compound, symmetry, case, theory, remark, result
CuZn2AlTe4, I-42m, "temperature: 300, mass of: Al, mass: 67.2", "Boltzmann equation in the hybrid HSE06, with Al's mass set to 67.2", -, "mean lattice thermal conductivity at 300 K by the Boltzmann equation in HSE06, with one element's mass changed 10.43 W/(m K); lattice thermal conductivity in its best direction at 300 K by the Boltzmann equation in HSE06, with one element's mass changed 10.70 W/(m K); lattice thermal conductivity in its worst direction at 300 K by the Boltzmann equation in HSE06, with one element's mass changed 10.30 W/(m K); ratio of the best direction's lattice thermal conductivity to the worst's at 300 K by the Boltzmann equation in HSE06, with one element's mass changed 1.04; mean lattice thermal conductivity with one isotope of each element at 300 K by the Boltzmann equation in HSE06, with one element's mass changed 10.65 W/(m K); mean width of the phonons, as a share of their frequency, at 300 K by the Boltzmann equation in HSE06, with one element's mass changed 1.08 %"
orthorhombic Ga4GeO7, "Pmn2_1, No. 31", "temperature: 300, mass of: Ge, mass: 118.7", "Boltzmann equation in the hybrid HSE06, with Ge's mass set to 118.7", -, "mean lattice thermal conductivity at 300 K by the Boltzmann equation in HSE06, with one element's mass changed 3.47 W/(m K); lattice thermal conductivity in its best direction at 300 K by the Boltzmann equation in HSE06, with one element's mass changed 3.87 W/(m K); lattice thermal conductivity in its worst direction at 300 K by the Boltzmann equation in HSE06, with one element's mass changed 2.70 W/(m K); ratio of the best direction's lattice thermal conductivity to the worst's at 300 K by the Boltzmann equation in HSE06, with one element's mass changed 1.43; mean lattice thermal conductivity with one isotope of each element at 300 K by the Boltzmann equation in HSE06, with one element's mass changed 3.50 W/(m K); mean width of the phonons, as a share of their frequency, at 300 K by the Boltzmann equation in HSE06, with one element's mass changed 1.88 %"
cubic GeMg2O4, "Fd-3m, No. 227", "temperature: 300, mass of: Ge, mass: 28.1", "Boltzmann equation in the hybrid HSE06, with Ge's mass set to 28.1", -, "mean lattice thermal conductivity at 300 K by the Boltzmann equation in HSE06, with one element's mass changed 38.50 W/(m K); lattice thermal conductivity in its best direction at 300 K by the Boltzmann equation in HSE06, with one element's mass changed 38.50 W/(m K); lattice thermal conductivity in its worst direction at 300 K by the Boltzmann equation in HSE06, with one element's mass changed 38.50 W/(m K); ratio of the best direction's lattice thermal conductivity to the worst's at 300 K by the Boltzmann equation in HSE06, with one element's mass changed 1.00; mean lattice thermal conductivity with one isotope of each element at 300 K by the Boltzmann equation in HSE06, with one element's mass changed 40.22 W/(m K); mean width of the phonons, as a share of their frequency, at 300 K by the Boltzmann equation in HSE06, with one element's mass changed 0.81 %"
delafossite CuInO2, "R-3m, No. 166", "temperature: 300, mass of: Cu, mass: 300.0", "Boltzmann equation in the hybrid HSE06, with Cu's mass set to 300", -, "mean lattice thermal conductivity at 300 K by the Boltzmann equation in HSE06, with one element's mass changed 26.18 W/(m K); lattice thermal conductivity in its best direction at 300 K by the Boltzmann equation in HSE06, with one element's mass changed 36.65 W/(m K); lattice thermal conductivity in its worst direction at 300 K by the Boltzmann equation in HSE06, with one element's mass changed 20.94 W/(m K); ratio of the best direction's lattice thermal conductivity to the worst's at 300 K by the Boltzmann equation in HSE06, with one element's mass changed 1.75; mean lattice thermal conductivity with one isotope of each element at 300 K by the Boltzmann equation in HSE06, with one element's mass changed 28.01 W/(m K); mean width of the phonons, as a share of their frequency, at 300 K by the Boltzmann equation in HSE06, with one element's mass changed 1.06 %"
orthorhombic magnesium zinc oxide (Mg2ZnO3), "Immm, No. 71", "temperature: 300, mass of: Zn, mass: 24.3", "Boltzmann equation in the hybrid HSE06, with Zn's mass set to 24.3", -, "mean lattice thermal conductivity at 300 K by the Boltzmann equation in HSE06, with one element's mass changed 28.80 W/(m K); lattice thermal conductivity in its best direction at 300 K by the Boltzmann equation in HSE06, with one element's mass changed 31.35 W/(m K); lattice thermal conductivity in its worst direction at 300 K by the Boltzmann equation in HSE06, with one element's mass changed 26.77 W/(m K); ratio of the best direction's lattice thermal conductivity to the worst's at 300 K by the Boltzmann equation in HSE06, with one element's mass changed 1.17; mean lattice thermal conductivity with one isotope of each element at 300 K by the Boltzmann equation in HSE06, with one element's mass changed 30.05 W/(m K); mean width of the phonons, as a share of their frequency, at 300 K by the Boltzmann equation in HSE06, with one element's mass changed 1.34 %"
tetragonal Mg5S4Se, "I4/mmm, No. 139", "temperature: 300, mass of: Se, mass: 32.1", "Boltzmann equation in the hybrid HSE06, with Se's mass set to 32.1", -, "mean lattice thermal conductivity at 300 K by the Boltzmann equation in HSE06, with one element's mass changed 8.45 W/(m K); lattice thermal conductivity in its best direction at 300 K by the Boltzmann equation in HSE06, with one element's mass changed 8.98 W/(m K); lattice thermal conductivity in its worst direction at 300 K by the Boltzmann equation in HSE06, with one element's mass changed 7.38 W/(m K); ratio of the best direction's lattice thermal conductivity to the worst's at 300 K by the Boltzmann equation in HSE06, with one element's mass changed 1.22; mean lattice thermal conductivity with one isotope of each element at 300 K by the Boltzmann equation in HSE06, with one element's mass changed 8.61 W/(m K); mean width of the phonons, as a share of their frequency, at 300 K by the Boltzmann equation in HSE06, with one element's mass changed 2.17 %"
orthorhombic AlCuSSe, "I2_12_12_1, No. 24", "temperature: 300, mass of: Al, mass: 69.7", "Boltzmann equation in the hybrid HSE06, with Al's mass set to 69.7", -, "mean lattice thermal conductivity at 300 K by the Boltzmann equation in HSE06, with one element's mass changed 5.91 W/(m K); lattice thermal conductivity in its best direction at 300 K by the Boltzmann equation in HSE06, with one element's mass changed 6.17 W/(m K); lattice thermal conductivity in its worst direction at 300 K by the Boltzmann equation in HSE06, with one element's mass changed 5.56 W/(m K); ratio of the best direction's lattice thermal conductivity to the worst's at 300 K by the Boltzmann equation in HSE06, with one element's mass changed 1.11; mean lattice thermal conductivity with one isotope of each element at 300 K by the Boltzmann equation in HSE06, with one element's mass changed 5.94 W/(m K); mean width of the phonons, as a share of their frequency, at 300 K by the Boltzmann equation in HSE06, with one element's mass changed 3.10 %"
byströmite (MgO6Sb2), -, "temperature: 300, mass of: Mg, mass: 121.8", "Boltzmann equation in the hybrid HSE06, with Mg's mass set to 121.8", -, "mean lattice thermal conductivity at 300 K by the Boltzmann equation in HSE06, with one element's mass changed 25.10 W/(m K); lattice thermal conductivity in its best direction at 300 K by the Boltzmann equation in HSE06, with one element's mass changed 26.47 W/(m K); lattice thermal conductivity in its worst direction at 300 K by the Boltzmann equation in HSE06, with one element's mass changed 24.42 W/(m K); ratio of the best direction's lattice thermal conductivity to the worst's at 300 K by the Boltzmann equation in HSE06, with one element's mass changed 1.08; mean lattice thermal conductivity with one isotope of each element at 300 K by the Boltzmann equation in HSE06, with one element's mass changed 26.82 W/(m K); mean width of the phonons, as a share of their frequency, at 300 K by the Boltzmann equation in HSE06, with one element's mass changed 0.70 %"
orthorhombic AsPSnZn, "I2_12_12_1, No. 24", "temperature: 300, mass of: Zn, mass: 184.0", "Boltzmann equation in the hybrid HSE06, with Zn's mass set to 184", -, "mean lattice thermal conductivity at 300 K by the Boltzmann equation in HSE06, with one element's mass changed 13.81 W/(m K); lattice thermal conductivity in its best direction at 300 K by the Boltzmann equation in HSE06, with one element's mass changed 14.13 W/(m K); lattice thermal conductivity in its worst direction at 300 K by the Boltzmann equation in HSE06, with one element's mass changed 13.38 W/(m K); ratio of the best direction's lattice thermal conductivity to the worst's at 300 K by the Boltzmann equation in HSE06, with one element's mass changed 1.06; mean lattice thermal conductivity with one isotope of each element at 300 K by the Boltzmann equation in HSE06, with one element's mass changed 14.86 W/(m K); mean width of the phonons, as a share of their frequency, at 300 K by the Boltzmann equation in HSE06, with one element's mass changed 0.60 %"
cubic zinc cobalt iron oxide (ZnCoFe4O8), "F-43m, No. 216", "temperature: 300, mass of: Fe, mass: 30.0", "Boltzmann equation in the hybrid HSE06, with Fe's mass set to 30", without scattering by spins, "mean lattice thermal conductivity at 300 K by the Boltzmann equation in HSE06, with one element's mass changed 20.51 W/(m K); lattice thermal conductivity in its best direction at 300 K by the Boltzmann equation in HSE06, with one element's mass changed 20.51 W/(m K); lattice thermal conductivity in its worst direction at 300 K by the Boltzmann equation in HSE06, with one element's mass changed 20.51 W/(m K); ratio of the best direction's lattice thermal conductivity to the worst's at 300 K by the Boltzmann equation in HSE06, with one element's mass changed 1.00; mean lattice thermal conductivity with one isotope of each element at 300 K by the Boltzmann equation in HSE06, with one element's mass changed 20.76 W/(m K); lattice thermal conductivity along a at 300 K by the Boltzmann equation in HSE06, with one element's mass changed 20.51 W/(m K)"
orthorhombic strontium gadolinium oxide (SrGd2O4), "Pnma, No. 62", "temperature: 300, mass of: Sr, mass: 137.3", "Boltzmann equation in the hybrid HSE06, with Sr's mass set to 137.3", without scattering by spins, "mean lattice thermal conductivity at 300 K by the Boltzmann equation in HSE06, with one element's mass changed 2.40 W/(m K); lattice thermal conductivity in its best direction at 300 K by the Boltzmann equation in HSE06, with one element's mass changed 3.85 W/(m K); lattice thermal conductivity in its worst direction at 300 K by the Boltzmann equation in HSE06, with one element's mass changed 1.60 W/(m K); ratio of the best direction's lattice thermal conductivity to the worst's at 300 K by the Boltzmann equation in HSE06, with one element's mass changed 2.41; mean lattice thermal conductivity with one isotope of each element at 300 K by the Boltzmann equation in HSE06, with one element's mass changed 2.41 W/(m K); lattice thermal conductivity along a at 300 K by the Boltzmann equation in HSE06, with one element's mass changed 1.74 W/(m K)"
tetragonal P4SiSnZn2, "I-4, No. 82", "temperature: 300, mass of: Si, mass: 72.6", "Boltzmann equation in the hybrid HSE06, with Si's mass set to 72.6", -, "mean lattice thermal conductivity at 300 K by the Boltzmann equation in HSE06, with one element's mass changed 32.57 W/(m K); lattice thermal conductivity in its best direction at 300 K by the Boltzmann equation in HSE06, with one element's mass changed 33.02 W/(m K); lattice thermal conductivity in its worst direction at 300 K by the Boltzmann equation in HSE06, with one element's mass changed 31.68 W/(m K); ratio of the best direction's lattice thermal conductivity to the worst's at 300 K by the Boltzmann equation in HSE06, with one element's mass changed 1.04; mean lattice thermal conductivity with one isotope of each element at 300 K by the Boltzmann equation in HSE06, with one element's mass changed 34.69 W/(m K); mean width of the phonons, as a share of their frequency, at 300 K by the Boltzmann equation in HSE06, with one element's mass changed 0.80 %"